compound, symmetry, theory, result
post-aragonite SrCO3, -, the RPA on two polymorphs, RPA correction to ΔE relative to the starting polymorph 0.0 meV per atom; RPA energy relative to the starting structure 0.0 meV per atom
tetragonal CaB2H8, "P42/m, No. 84", the RPA on two polymorphs, RPA correction to ΔE relative to the starting polymorph 0.0 meV per atom; RPA energy relative to the starting structure 0.0 meV per atom
wurtzite MgTe, -, the RPA on two polymorphs, RPA correction to ΔE relative to the starting polymorph 0.0 meV per atom; RPA energy relative to the starting structure 0.0 meV per atom; decrease in energy relative to the starting polymorph on applying the RPA 0.0 meV per atom
orthorhombic GaBiO3, "Pcca, No. 54", the RPA on two polymorphs, RPA correction to ΔE relative to the starting polymorph 0.0 meV per atom; RPA energy relative to the starting structure 0.0 meV per atom
α-V2Zn2O7, "C2/c, No. 15", the RPA on two polymorphs, RPA correction to ΔE relative to the starting polymorph 0.0 meV per atom; RPA energy relative to the starting structure 0.0 meV per atom
orthorhombic NbO5P, "Pnma, No. 62", the RPA on two polymorphs, RPA correction to ΔE relative to the starting polymorph 0.0 meV per atom; RPA energy relative to the starting structure 0.0 meV per atom; decrease in energy relative to the starting polymorph on applying the RPA 0.0 meV per atom
AlN, F-43m, the RPA on two polymorphs, RPA correction to ΔE relative to the starting polymorph 0.0 meV per atom; RPA energy relative to the starting structure 0.0 meV per atom; decrease in energy relative to the starting polymorph on applying the RPA 0.0 meV per atom
zavaritskite (BiOF), -, the RPA on two polymorphs, RPA correction to ΔE relative to the starting polymorph 0.0 meV per atom; RPA energy relative to the starting structure 0.0 meV per atom
berlinite (AlPO4), -, the RPA on two polymorphs, RPA correction to ΔE relative to the starting polymorph 0.0 meV per atom; RPA energy relative to the starting structure 0.0 meV per atom
BeO, P42/mnm, the RPA on two polymorphs, RPA correction to ΔE relative to the starting polymorph 0.0 meV per atom; RPA energy relative to the starting structure 0.0 meV per atom; decrease in energy relative to the starting polymorph on applying the RPA 0.0 meV per atom
α-Bi2O3, P21/c, the RPA on two polymorphs, RPA correction to ΔE relative to the starting polymorph 0.0 meV per atom; RPA energy relative to the starting structure 0.0 meV per atom; decrease in energy relative to the starting polymorph on applying the RPA 0.0 meV per atom
calcite CaCO3, "R-3c, No. 167", the RPA on two polymorphs, RPA correction to ΔE relative to the starting polymorph 0.0 meV per atom; RPA energy relative to the starting structure 0.0 meV per atom; decrease in energy relative to the starting polymorph on applying the RPA 0.0 meV per atom
KCN, Cc, the RPA on two polymorphs, RPA correction to ΔE relative to the starting polymorph 0.0 meV per atom; RPA energy relative to the starting structure 0.0 meV per atom; decrease in energy relative to the starting polymorph on applying the RPA 0.0 meV per atom
brookite TiO2, "Pbca, No. 61", the RPA on two polymorphs, RPA correction to ΔE relative to the starting polymorph 0.0 meV per atom; RPA energy relative to the starting structure 0.0 meV per atom
low-temperature GeS2, "Fdd2, No. 43", the RPA on two polymorphs, RPA correction to ΔE relative to the starting polymorph 0.0 meV per atom; RPA energy relative to the starting structure 0.0 meV per atom
Li2FeF4, Pbam, the RPA on two polymorphs, RPA correction to ΔE relative to the starting polymorph 0.0 meV per atom; RPA energy relative to the starting structure 0.0 meV per atom